formula	symmetry	theory	calculated least direct gap by G0W0 with spin-orbit coupling [eV]	calculated excess of the least direct gap over the band gap by G0W0 with spin-orbit coupling [eV]
MgSi3P2	I-4m2	G₀W₀@r2SCAN	1.00	0.00